Computed values

With BSE on r²SCAN, we obtain for monoclinic AlPSe<sub>2</sub>S<sub>2</sub> in No. 5 a X-ray linear dichroism (XLD) at the sulfur K edge of 0.48 Mb and a redshift of the first sulfur K-edge peak from the conduction band onset by the Bethe-Salpeter equation of 1.8 eV.